First-principles data

| compound | symmetry | system | method | remark | result |
|---|---|---|---|---|---|
| reaction I2* → 2 I* on Si-terminated MnP-type RhSi(011) (axes b < a < c) precovered with 8.8 Cl per nm² | - | 1.58 nm² cell | optB88-vdW//rev-vdW-DF2 | the same calculation in rev-vdW-DF2 missed its lab check on clean surfaces' barriers; the saddle has no imaginary mode on a rigid slab | reaction barrier measured from the adsorbed reactant 0.60 eV; activation energy of the reverse reaction from the separately adsorbed products 1.76 eV |
| diffusion of the interstitial F along the coincidence interface of Al-terminated θ-CuAl2(001) with O-terminated α-quartz SiO2(0001) | - | matched at 3:5 surface cells, rotated by 15°, SiO2 strained by 3.5% and -0.4% | RPBE | the same calculation in r2SCAN missed its lab check; an idealized interface | ΔE_seg (reference: same defect in bulk CuAl₂, negative = segregation favored) -1.80 eV |
| AlH(CH₃)₂* → Al(CH₃)₂* + H* on Al/Ni-terminated NiAl(110) with 3.7 (Cp) per nm² already adsorbed | - | 1.64 nm² cell | rev-vdW-DF2 | this method missed its lab check on clean surfaces' barriers; the layer rearranges into a higher form than its reference, and a lower one may exist; any barrier to entering the layer is left out | energy of the activated complex relative to the reactant in the gas phase -0.96 eV |
| zinc-blende AlAs | F-43m | O on As's site next to a vacancy of Al, charge 0, C3v symmetry, local vibrational mode: the 2nd highest of 5 | HSE06 at r2SCAN's lattice | the ground state's spin is unsure; may lie within the host's longitudinal optical band | harmonic vibrational frequency (64-site supercell, single k-point) 418 1/cm |
| HfZrO4 | Pc | N on O's site next to Ta on Hf's site, an ordered alloy, in its lowest form at each charge | DD-r2SCAN | not checked against measurements | lowest eigenvalue of the elastic dipole tensor in charge state -2, with the Fermi level at the VBM (positive for lattice expansion) 0.7 eV; median eigenvalue of Pij for q = -2 and EF = Ev (positive = lattice expansion) 8.4 eV; maximum principal elastic dipole, charge -2, EF − E_VBM = 0 (positive for expansion) 14.3 eV |
| magnesium oxide | - | chromium dopant on a magnesium site, neutral, 4 unpaired electrons | PBEsol (partly with r2SCAN force constants) + T-matrix and Boltzmann transport | the same calculation in r2SCAN missed its lab check; leaves out scattering by the defect's spin or reorientation; may not be converged in the phonon mesh; sensitive to a small gap between the defect's levels | lattice thermal conductivity at room temperature for a defect concentration of 1 × 10¹⁷ cm⁻³ 54.2 W/(m·K); κ_lat(300 K) at a defect concentration of 1×10¹⁸ cm⁻³ 54.1 W/(m·K); κL at room temperature with 1 × 10¹⁹ defects/cm³ 52.6 W/(m·K); κL at room temperature with 1 × 10²⁰ defects/cm³ 43.9 W/(m·K); lattice thermal conductivity at room temperature for a defect concentration of 1 × 10²¹ cm⁻³ 23.9 W/(m·K) |
| monoclinic HfO₂(001) sandwiched between TaN(001) electrodes | - | Hf atom (bonded to 4 O at 1.97 to 2.20 Å and 1 C at 2.19 Å; bonded to the added C; 2.9 Å into the monoclinic HfO2(001) from the electrode's outer plane) at C on O's site (2.2 Å into the monoclinic HfO2(001) from the electrode's outer plane) in a stack | r2SCAN ΔSCF | atoms' shifts narrowly missed their lab check; one small model of the interface; the stack has a lower, rebuilt form; without the defect, a final state screened by an electron from the metal, up to 1 eV under the poorly screened one; a final state screened by an electron from the metal, up to 1 eV under the poorly screened one; the frozen core made Hf's shifts 21% too large in test molecules | ΔEB(Hf 4f) relative to the same atom in the defect-free system -0.55 eV |
| amorphous ternary oxide containing indium and gallium in a mole ratio of 1 to 5 | - | O atom (bonded to 1 In and 2 Ga; 3.04 Å from the defect) at interstitial H (charge +1; as a hydroxyl; nearest metals Ga at 2.4 Å, Ga at 2.6 Å, Ga at 2.9 Å, Ga at 2.9 Å and In at 3.1 Å) | DFT-r2SCAN | not checked against measurements; a learned potential made the glass; includes a lasting rearrangement of the glass; without the cell's charged background, about 0.2 eV higher per unit of positive charge; with the core hole its sign may differ | O 1s XPS binding energy shift (initial-state approximation) referenced to the mean of all O sites in the defect-free film -0.23 eV; O 1s binding energy shift without final-state effects, relative to the same atom in the absence of the defect 0.01 eV |
| N on C's site near the interface of nitrided SiO2 on the polar faces of 4H-SiC | - | 3.8 Å into the 4H-SiC from interface 1, the Si face, (0001), of 4H-SiC against nitrided SiO2 | DFT-HSE06 | one site in one model; a metastable level; this method missed its lab check | (0/-1) charge transition level above the VBM of 4H-SiC 3.11 eV |
| amorphous 3:1:1 indium-gallium-zinc oxide | - | O atom (bonded to 1 In and 2 Ga; 2.80 Å from the defect) at an O vacancy with one H 3.4 Å away (charge -1; as H on metal; the missing O was bonded to 2 In, 1 Ga and 1 Zn; the metals nearest to the vacant site are In at 1.9 Å, In at 1.9 Å, In at 2.5 Å, Zn at 2.5 Å and Ga at 3.3 Å) | LAK on r2SCAN geometries | such values missed their lab check; a learned potential made the glass; metals trap two of the electrons, and in HSE06 such forms are almost never as stable as charge +1 | ¹⁷O QCC (C_Q) 4.35 MHz |
| reaction PtF₆* + Si* → PtF₅* + SiF* on the Pt(111) surface | - | - | harmonic transition-state theory on RPBE//rev-vdW-DF2 | the saddle is only one stage's, and another may be higher; a lower minimum lies just before the saddle; DFT didn't follow the whole path | log10 k_fwd (s⁻¹ per site, unit coverages) at 200 °C 12.2; log10 k_fwd (s⁻¹ per site, unit coverages) at 300 °C 12.2; log10 k_fwd (s⁻¹ per site, unit coverages) at 400 °C 12.3 |
| amorphous SiO₂ with 1.4 free OH groups per nm² | - | recoil ejection of Si(OH) from the surface, kick along the outward normal to the group Si(OH) as a whole, which has 3 Si-O bonds to the surface and whose Si lies 1.05 Å below the highest atom, 1.45 nm² cell at 0 K, one trajectory after a recoil of 20.29 eV | r2SCAN molecular dynamics | a learned potential made the glass | potential energy change ΔV at 90.88 fs along the trajectory 13.44 eV; potential energy change ΔV at 126.61 fs along the trajectory 14.57 eV |
| polar Pca2₁ phase of HfO₂ with 3.12 cat.% Mg and 3.12 cat.% Mo | - | stress-free, one quasi-random Hf30MgMoO64 cell | DFT-PBEsol | not checked against measurements | mean electronic dielectric constant 5.28 |
| Ti(CH3)Cl adsorbed on Si/Ti-terminated Ti5Si3(0001) | - | - | rev-vdW-DF2 | this method missed its lab check; the program warned about an electronic state | formation energy w.r.t. Ti(s) + CH₄(g) + HCl(g) + H₂(g) -2.60 eV |
| baddeleyite (zirconia) | - | defect pair of a nitrogen dopant on an oxygen site and a nitrogen dopant on an oxygen site, charge +1, spin 1/2, on the O site with 3 Zr at a mean 2.09 Å and the O site with 3 Zr at a mean 2.09 Å, about C1 symmetry, nucleus: O with 4 Zr at 2.16 to 2.28 Å, 5.09 Å from the atom with the most spin | DFT-HSE06 | - | ¹⁷O HFC principal value Aii (lowest in magnitude) -4.46 MHz; ¹⁷O principal hyperfine coupling constant (middle by magnitude) -4.54 MHz; oxygen-17 hyperfine interaction tensor eigenvalue farthest from zero -7.86 MHz; core-polarization contribution to the ¹⁷O isotropic hyperfine coupling constant 0.80 MHz |
| the gas-phase ligand exchange TaH2I3 + SiH4 → TaH3I2 + SiH3I | - | - | transition-state theory with Eckart tunneling on r2SCAN-D4//ωB97X-D3(BJ) | not checked against measurements | log10 of the bimolecular rate constant in cm³/(molecule·s) at 100 °C (high-pressure limit) -25.9; log10 of the bimolecular rate constant in cm³/(molecule·s) at 200 °C (high-pressure limit) -23.3; log10 of the bimolecular rate constant in cm³/(molecule·s) at 300 °C (high-pressure limit) -21.6; log10 of the bimolecular rate constant in cm³/(molecule·s) at 400 °C (high-pressure limit) -20.4 |
| silicon | - | defect pair of nickel in an interstitial position and substitutional indium, charge 0, spin 1/2, about Cs symmetry, nucleus: Ni with 5 Si at 2.27 to 2.37 Å and 1 In at 2.53 Å, part of the defect and with the most spin | r2SCAN on HSE06 geometries | transition-metal guests' couplings missed their lab check; the orbital term is left out, and may be large | ⁶¹Ni anisotropic hyperfine interaction constant b (A∥ = a + 2b) 22.9 MHz |
| amorphous In-Ga-Zn oxide (In:Ga:Zn = 3:2:1) | - | O atom (neighbours In at 2.04 Å (which has 6 O), In at 2.07 Å (5 O), In at 2.12 Å (6 O); 2.58 Å from the defect) at an O vacancy (charge 0; the missing O was bonded to 3 In and 1 Ga; nearest metals Ga at 1.6 Å, In at 2.0 Å, In at 2.6 Å, In at 2.6 Å and In at 3.6 Å) | LAK ΔSCF on r2SCAN geometries | not checked against measurements; a learned potential made the glass | XPS chemical shift ΔEb of the O 1s level relative to its mean in the defect-free film -0.26 eV |
| alpha-alumina | - | nickel in an interstitial position, charge +2, spin 1, about S6 symmetry, nucleus: Al with 6 O at 1.82 to 1.98 Å and 1 Ni at 2.24 Å, 2.24 Å from the atom with the most spin, mean of 2 alike | DFT-HSE06 | the isotropic part lacks core polarization | aluminum-27 A-tensor principal value closest to zero -3.15 MHz; aluminum-27 A-tensor principal value ranked second by magnitude -6.49 MHz; ²⁷Al principal hyperfine constant Aii (largest in magnitude) -6.49 MHz |
| a 2-atom Nb cluster on Ta(110) | - | lowest form found, unreacted with the surface | r2SCAN+rVV10 | this method missed its lab check | energy gain per atom on clustering of isolated adatoms (positive if clustering is favourable) 0.27 eV; ΔE for detaching one adatom to infinite separation on the surface 0.54 eV; E_f/atom, referenced to the bulk metal 0.67 eV; per-atom atomization energy of the supported cluster, to free atoms and the bare surface 6.09 eV |
| zinc-blende GaAs | F-43m | Mo on Ga's site, in its lowest form at each charge | DFT-HSE06 | the spin is unsure | relaxation volume in charge state 0 2.5 Å^3; (dE_f/dε_∥)_min over orientations, (001) biaxial strain, tension positive, q = 0 -20 meV/%; biaxial strain coefficient of the defect formation energy ((001) plane, tensile positive), highest value over all orientations, charge state 0 1 meV/%; strain derivative of the defect formation energy for uniaxial stress along [110] (tensile strain positive), charge state 0, minimum over defect orientations -10 meV/%; dE_f/dε for uniaxial stress ∥ [110] (ε > 0 in tension, q = 0, max. over orientations) 0 meV/% |
| TiN(001)–monoclinic ZrO₂(010)–TiN(001) sandwich structure | - | Al on Zr's site (2.4 Å into the monoclinic ZrO2(010) from the electrode's outer plane; nearest its centre are Al at 0.0 Å, O at 1.8 Å and O at 1.9 Å) in a stack | PBEsol on r2SCAN geometries | atoms' shifts narrowly missed their lab check; one small model of the interface; the stack has a lower, rebuilt form; includes a wider rearrangement of the stack; the stack's own moments are left out | defect-induced initial-state O 1s core-level shift for one atom 1.8 Å from the defect center -0.72 eV; defect-induced initial-state O 1s binding-energy shift for one atom 1.9 Å from the defect center (lower-valued of 2 site types at that distance) -0.36 eV; defect-induced O 1s BE shift without final-state effects (one atom 1.9 Å from the defect center, higher signed value of the 2 site types there) -0.17 eV; defect-induced initial-state O 1s core-level shift for one atom 2.0 Å from the defect center -0.16 eV; defect-induced initial-state O 1s core-level shift for one atom 2.1 Å from the defect center -0.10 eV; defect-induced initial-state N 1s core-level shift for one atom 2.3 Å from the defect center -0.23 eV |
| ditantalum silicide | I4/mcm, #140 | suspended (101)-oriented film, 1.76 nm in thickness,, 27 atomic layers, both faces Ta-terminated and cut 0.34 Å above the next Si layer, 300 K, current along [010] | PBEsol on rescaled r2SCAN geometries | not checked against measurements | Sharvin conductance per width GSh/W at a Fermi-level offset of -0.2 eV 4.84 G₀/nm; Sharvin conductance per width GSh/W at a Fermi-level offset of -0.1 eV 4.80 G₀/nm; Sharvin conductance per width GSh/W at a Fermi-level offset of +0.1 eV 4.38 G₀/nm; Sharvin conductance per width GSh/W at a Fermi-level offset of +0.2 eV 5.08 G₀/nm |
| adsorbed O₂ on Ge(111):Cl with every surface Ge site bearing one Cl | - | coverage 0.80 per nm², intact | rev-vdW-DF2//r2SCAN+rVV10 | not checked against measurements | adsorption energy (negative if bound) -0.07 eV |
| hydroxyl-covered monoclinic HfO₂(1̄11) with OH densities of 2.3 nm⁻² (terminal) and 2.3 nm⁻² (bridging) | - | C atom (bonded to 3 H and Si; one of 6 alike) of intact adsorbed SiMe3(NHSiMe3), coverage 0.76 per nm² | r2SCAN ΔSCF on r2SCAN+rVV10 geometries | not checked against measurements | core-level C 1s binding-energy shift (relative to C bonded to 3 H and Si in gaseous SiMe3(NHSiMe3)) -0.30 eV; initial-state part of the C 1s shift (relative to C bonded to 3 H and Si in gaseous SiMe3(NHSiMe3)) 0.62 eV |
| reaction Hf(CH3)Cp2* → HfCp2* + CH3* on Si-terminated HfSi(210) (axes b < c < a) | - | - | r2SCAN+rVV10//rev-vdW-DF2 | the same calculation in rev-vdW-DF2 missed its lab check | reaction barrier measured from the adsorbed reactant 1.09 eV |
| Ruddlesden-Popper-type Sr₅Ti₄O₁₃ with calcium substituting for 4 of the strontium atoms in 2 formula units | - | lowest arrangement found, stress-free, space group C2221 | r2SCAN+rVV10 | not checked against measurements | relative contribution of O orbitals to the VB edge 0.98; Ti contribution to the conduction band minimum 0.94 |
| the reaction CH3CH2I* → CH3CHI* + H* on Ru(0001) precovered with 2.5 acac per nm² | - | 1.59 nm² cell, acac: acetylacetonate | harmonic transition-state theory on r2SCAN+rVV10//rev-vdW-DF2 | the same calculation in rev-vdW-DF2 missed its lab check on clean surfaces' barriers; the barrier may be too high, as the path starts above the reactants' lowest state | log10 of the forward rate constant in s⁻¹ at 200 °C -7.7; log10 of the forward rate constant in s⁻¹ at 300 °C -4.2; log10 of the forward rate constant in s⁻¹ at 400 °C -1.8; log10(k_rev/s⁻¹) at 300 °C, per site at unit coverages 3.9; log10(sr) at 300 °C, with sr the reactive sticking coefficient without blocking by the layer -6.2 |
| hydroxylated wurtzite ZnO(0001) (5.6 bridging OH per nm²) with adsorbed SiHCl₃ | - | coverage 0.92 per nm², intact | RPBE-D3//r2SCAN+rVV10 | not checked against measurements; the slab has an unscreened polarization field; at best metastable, as a reacted form is lower in r2SCAN+rVV10; a bond of the surface opens | adsorption energy (negative if bound) -1.52 eV |
| oxygen interstitial close to the amorphous HfO₂/amorphous SiO₂ interface | - | 5.3 Å into the amorphous HfO2 from interface 1, bonded to 2 O at charge +2, bonded to 3 Hf at charge -2 | HISS | one site in one model; the defect moves or rebonds away from this site; not converged with the cell's size; the same calculation in HSE06 missed its lab check | U_eff = E(q+1) + E(q−1) − 2E(q) at q = +1 -0.56 eV; U_eff = E(q+1) + E(q−1) − 2E(q) at q = 0 1.54 eV; U_eff = E(q+1) + E(q−1) − 2E(q) at q = -1 -1.23 eV |
| bare Ag(111) | - | ordered monolayer of the sulfonic acid C10H5F17O3S (R-SO3H → RSO3* + ½ H2, R = 1H,1H,2H,2H-perfluorodecyl), 2.32 molecules per nm², 1 per cell | rev-vdW-DF2 | - | N_gauche in the tails 0 per cell; average number of molecule–surface bonds 2 per molecule; average O(molecule)–Ag(surface) bond distance 2.29 Å |
| amorphous ternary oxide containing gallium and zinc in a mole ratio of 1 to 1 | - | O atom (neighbours Ga at 1.84 Å (which has 4 O), Zn at 1.98 Å (4 O), Zn at 2.01 Å (3 O); 2.67 Å from the defect) at an O vacancy holding two H (charge 0; as two H on metals; the missing O was bonded to 1 Ga and 2 Zn; nearest metals Ga at 1.8 Å, Zn at 2.0 Å, Zn at 2.1 Å, Zn at 2.8 Å and Zn at 3.7 Å) | DFT-r2SCAN | such values missed their lab check; a learned potential made the glass | ¹⁷O QCC (C_Q) 5.42 MHz; electric-field-gradient (EFG) asymmetry η 0.45 |